Calculated properties

a freestanding HfO2 membrane with (111) faces and 5 cation layers, derived from the cubic Fm-3m polymorph (at -1.5% biaxial strain, bare, held to its symmetry) was studied in r²SCAN+rVV10 (remark: not checked against measurements; keeps its phase only while its symmetry is held), where its cation layer 1 effective coordination number (layers numbered from the surface, mean of top and bottom) equals 7.0, its cation layer 2 effective coordination number (layers numbered from the surface, mean of top and bottom) equals 8.0 and its cation layer 3 effective coordination number (layers numbered from the surface, mean of top and bottom) equals 8.0.

a free-standing (111) film of 8 cation layers cut from polar orthorhombic (Pca21) ZrO2 (polar axis c, with 4 H2O taken up on each face per 46 Å² cell) was studied in r²SCAN+rVV10 (remark: not checked against measurements), where its ECN of cation layer 1 from the P+ surface equals 6.4, its ECN of cation layer 2 from the P+ surface equals 6.4, its ECN of cation layer 3 from the P+ surface equals 6.5, its ECN of cation layer 4 from the P+ surface equals 6.5, its ECN of cation layer 5 from the P+ surface equals 6.5 and its ECN of cation layer 6 from the P+ surface equals 6.5.

a substrate-free Hf0.5Zr0.5O2 film with a thickness of 6 cation layers, cut parallel to the (010) plane of the polar Pca21 crystal (polar axis: c, cation order: alternating Hf/Zr planes, cell: 2×1, adsorbates: none) was studied in r²SCAN+rVV10 (remark: not checked against measurements), where its cation layer 1 effective coordination number (layers numbered from the surface, mean of top and bottom) equals 5.1, its cation layer 2 effective coordination number (layers numbered from the surface, mean of top and bottom) equals 6.6 and its cation layer 3 effective coordination number (layers numbered from the surface, mean of top and bottom) equals 6.7.